First-principles data

HSE06 predicts that an In vacancy close to the interface between Al2O3 and the cation-terminated (001) surface of In0.5Ga0.5As (9.3 Å into the In0.5Ga0.5As from interface 2, the lower cation-terminated (001) face of In0.5Ga0.5As against Al2O3, at a site bonded to 4 As) (remark: one site in one model; one charge is only metastable; the defect moves or rebonds away from this site; not converged with the cell's size; this method missed its lab check) has a +1/0 CTL relative to the In0.5Ga0.5As VBM of 0.69 eV, an E_CBM(In0.5Ga0.5As) − ε(+1/0) of -0.17 eV, a defect level (+1/0) above EV of a-Al2O3 of 2.57 eV and an EC − Et (+1/0, a-Al2O3) of 2.87 eV.